First-principles data

AgO4Re (I41/a, tetragonal) was studied in HSE06 hybrid DFT, where its calculated E_gap equals 3.62 eV.

Within HSE06 hybrid DFT, C2F (P-3m1, trigonal) is found to have a calculated E_gap of 5.55 eV. As measured, CF0.5 (alloy, fluorinated graphene) has an optical gap of 2.2 eV (exfoliated few-layer sheets, diffuse reflectance spectroscopy).